{"compound": "amorphous Si₃N₄, surface groups: 4.3 NH₂/nm² + 4.3 NH/nm²", "system": "reaction W(CO)6 → WC6O6* (in which the surface's Si-N bond parts), surface cell area 1.16 nm²", "method": "HSE06-D3(BJ)//r²SCAN+rVV10", "remark": "r2SCAN+rVV10 missed its lab check on barriers; its edge-sharing tetrahedra may be unusually reactive; one patch of a glass that a learned potential made; the slab has a lower form", "activation energy E_a referenced to the adsorbed state [eV]": 1.21, "transition-state energy relative to the separated reactants [eV]": 0.49}
{"compound": "adsorbed Cl atoms on the Si-terminated PtSi(011) facet (b < a < c setting)", "system": "supercell area of 1.58 nm²", "method": "rev-vdW-DF2", "remark": "the surface itself rearranges; lies above a mixture of thinner and denser layers in rev-vdW-DF2", "φ (coverage 8.9 nm⁻²) [eV]": 5.62, "q_Bader per adsorbate (average, 8.9 nm⁻²) [e]": -0.65}
{"compound": "surface reaction CHCCHCHCO_ads → CCHCHCO_ads + CH_ads over Mo(110)", "method": "harmonic transition-state theory on RPBE//rev-vdW-DF2", "base-10 logarithm of the forward reaction rate constant in s⁻¹ at 200 °C": 5.1, "base-10 logarithm of the forward reaction rate constant in s⁻¹ at 300 °C": 6.6, "base-10 logarithm of the forward reaction rate constant in s⁻¹ at 400 °C": 7.6, "common logarithm of the rate constant of the back reaction in s⁻¹ per site, at 300 °C and unit coverages": 4.0}
{"compound": "alpha-Al₂O₃", "space_group": "R3̄c", "system": "Ir-for-Al substitution, M_tot = 1 μ_B at q = +1, M_tot = 0 μ_B at q = 0", "method": "HSE06", "transition level ε(+/0) measured from the VBM [eV]": 2.38, "transition level ε(+/0) measured down from the CBM [eV]": 5.73}
{"compound": "methylated a-SiO₂ (SiOCH model) with 2.8 Si-CH₃ and 1.4 OH per nm²", "system": "TiBr4 adsorbed on a full inhibitor layer of (dimethylamino)trimethylsilane (bound by SiMe3(NMe2) + H* → SiC3H9* + C2H7N; 0.7 per nm²), in-plane cell area 1.45 nm², pressure of the gas 10 Pa", "method": "transition-state theory on ωB97M-V//r²SCAN+rVV10", "remark": "not checked against measurements; one patch of a glass that a learned potential made; the slab may have a lower form; with estimated vibrations", "log10 of the equilibrium fractional coverage by the intact molecule at 400 °C, ignoring reactions": -9.6}
{"compound": "H⁺ release from aqueous [Sr(H₂PO₄)(H₂O)₇]⁺ to form dissolved [Sr(HPO₄)(H₂O)₇]", "system": "ligand, in any protonation state: phosphate", "method": "r²SCAN-D4/SMD//B3LYP-D4 with no outer waters and a literature proton hydration energy", "remark": "the same calculation in ωB97M-V/SMD missed its lab check; the method's mean absolute error on like measurements is 4.0 log units", "pK_a at 25 °C": 6.8}
{"compound": "Ti₂AlC", "space_group": "P6₃/mmc", "system": "H bound to the Ti vacancy", "method": "r²SCAN+rVV10 on rescaled r²SCAN geometries", "remark": "not checked against measurements; the lone vacancy reconstructs, with one Al atom moved from its own site to a site of Ti", "log10 of the vacancy concentration per host atom required to trap 50% of the H at 100 °C": -11.8, "log10 of the vacancy concentration per host atom required to trap 50% of the H at 400 °C": -6.6, "log10 of the vacancy concentration per host atom required to trap 50% of the H at 800 °C": -4.1}
{"compound": "clean (0001) facet of Ru", "system": "reaction [C3H8N]* + HfCp(NMe2)3 → NMe2* + [C3H8N]Hf(C5H5)(NMe2)2* (HfCp(NMe2)3 = (cyclopentadienyl)tris(dimethylamido)hafnium) at a full inhibitor layer of trimethylamine (bound by NMe3 → C3H8N* + ½ H2; 3.2 per nm²), in-plane cell area 1.57 nm², pressure of the gas 10 Pa", "method": "transition-state theory on optB88-vdW//r²SCAN+rVV10", "remark": "not checked against measurements; an unconfirmed saddle; with estimated vibrations", "log10 of the first-order rate constant for reaction of the adsorbed species, in s⁻¹, at 250 °C": -13.1}